| formula | system | functional | shortest Ta-Pd bond length between adsorbate and surface [Å] |
|---|---|---|---|
| TaCl5 on clean Pd(111) | adsorbed without dissociation, 0.95/nm² | vdW-DF2 | 2.74 |